{"compound": "GeBi6Te10", "space_group": "R-3m", "system": "-3.6% biaxial strain in the (0001) plane", "method": "rev-vdW-DF2", "energy difference ΔE with respect to the unstrained lattice [meV/atom]": 18.74, "average of the two in-plane principal stresses (tension taken as positive) [GPa]": -2.536}
{"compound": "hexagonal MnNiSi", "system": "at 6 GPa", "method": "DFT-HSE06", "remark": "doubtful", "cell volume per atom [Å³ per atom]": 12.0}